baddeleyite-type HfO2, tantalum in an interstitial position (Ta_i), spin magnetic moments of 0 and 1 μB in charge states +5 and +4, respectively
functional: DD-r2SCAN
remark: the same atoms are lower as another defect; an unsure charge correction; such barriers missed their lab check, and real ones can be far lower
Marcus activation energy for electron capture by the defect in charge state +5: 2.30 eV